formula & case & functional & remark & result \\
\hline
methyl-terminated amorphous SiO₂ with residual OH (2.8 Si-CH₃ and 1.4 OH per nm²), a model of SiOCH & reaction [C2H3O2]* + Ru(EtCp)2 → EtCp* + [C2H3O2]Ru(EtCp) (Ru(EtCp)2 = bis(ethylcyclopentadienyl)ruthenium) at a full inhibitor layer of acetic acid (bound by AcOH + OH* → C2H3O2* + H2O; 0.7 per nm²), 1.45 nm² of surface per supercell & HSE06-D3(BJ)//r2SCAN+rVV10 & not checked against measurements; a higher saddle may lie on the way; from a constrained structure, not a true saddle; one patch of a glass that a learned potential made; the slab may have a lower form & transition-state energy referenced to the reactants at infinite separation 2.52 eV; activation barrier from the adsorbed state 3.32 eV \\
a-Al₂O₃ with a surface OH coverage of 7.2 per nm² & reaction O-H* + MoO2Cl2 → O-MoO2Cl* + HCl at a full inhibitor layer of butyltrihydroxysilane (bound by Si(nBu)(OH)3 + OH* → SiC4H11O3* + H2O; 3.6 per nm²), less one molecule per cell,, 1.11 nm² of surface per supercell & optB88-vdW//r2SCAN+rVV10 & not checked against measurements; an unconfirmed saddle; one patch of a glass that a learned potential made; the slab has a lower form & transition-state energy referenced to the reactants at infinite separation -0.87 eV; activation barrier from the adsorbed state 0.21 eV \\
a-Si₃N₄ with an areal density of 4.3 per nm² for NH₂ and 4.3 per nm² for NH & reaction N-H* + MoO2Cl2 → N-MoO2Cl* + HCl at a full inhibitor layer of 2,2,6,6-tetramethyl-3,5-heptanedione (enol) (bound by Hthd + NH2* → C11H19O2* + NH3; 1.7 per nm²), less one molecule per cell,, 1.16 nm² of surface per supercell & HSE06-D3(BJ)//r2SCAN+rVV10 & not checked against measurements; its edge-sharing tetrahedra may be unusually reactive; one patch of a glass that a learned potential made; the reference layer relaxed to a lower form; the slab has a lower form & transition-state energy referenced to the reactants at infinite separation -0.27 eV; activation barrier from the adsorbed state 1.06 eV; ΔE_r for forming the adsorbed products from the non-interacting reactants -0.60 eV; overall reaction energy, separated reactants to separated products -0.21 eV \\
clean ruthenium (0001) surface & reaction RuCpEt(CO)2 → C9H9O2Ru* + H* (by C-H scission; RuCpEt(CO)2 = dicarbonyl(cyclopentadienyl)(ethyl)ruthenium) at a full inhibitor layer of aniline (bound by aniline → C6H6N* + ½ H2; 1.9 per nm²), 1.57 nm² of surface per supercell & r2SCAN+rVV10 & not checked against measurements; a higher saddle may lie on the way; an unconfirmed saddle & transition-state energy referenced to the reactants at infinite separation -1.44 eV; activation barrier from the adsorbed state 0.50 eV; E_TS(inhibited) − E_TS(uninhibited), each at its best site 1.60 eV \\
clean tungsten (110) surface & reaction [S]* + Hf(MeCp)2Me(OMe) → Me* + [S]Hf(MeCp)2(OMe)* (Hf(MeCp)2Me(OMe) = methoxo(methyl)bis(methylcyclopentadienyl)hafnium) at a full inhibitor layer of butanethiol (bound by BuSH → C4H9* + S* + ½ H2; 2.7 per nm²), 1.48 nm² of surface per supercell & optB88-vdW//r2SCAN+rVV10 & not checked against measurements; from a constrained structure, not a true saddle & transition-state energy referenced to the reactants at infinite separation 0.17 eV; activation barrier from the adsorbed state 1.30 eV \\
TiN(100) (clean surface) & reaction [C6H6N]* + WF6 → F* + [C6H6N]WF5 at a full inhibitor layer of aniline (bound by aniline → C6H6N* + ½ H2; 4.5 per nm²), 1.78 nm² of surface per supercell & r2SCAN+rVV10 & not checked against measurements; from a constrained structure, not a true saddle; other bonds change too; the top may be a constrained point on the way into the layer & transition-state energy referenced to the reactants at infinite separation 1.00 eV \\
a-HfO₂ with a surface OH coverage of 6.7 per nm² & reaction [C4H9S]* + HfCp(NMe2)3 → NMe2* + [C4H9S]Hf(C5H5)(NMe2)2 (HfCp(NMe2)3 = (cyclopentadienyl)tris(dimethylamido)hafnium) at a full inhibitor layer of butanethiol (bound by BuSH + OH* → C4H9S* + H2O; 3.3 per nm²), 1.19 nm² of surface per supercell & ωB97M-V//r2SCAN+rVV10 & not checked against measurements; from a constrained structure, not a true saddle; one patch of a glass that a learned potential made & transition-state energy referenced to the reactants at infinite separation 0.18 eV; activation barrier from the adsorbed state 1.19 eV \\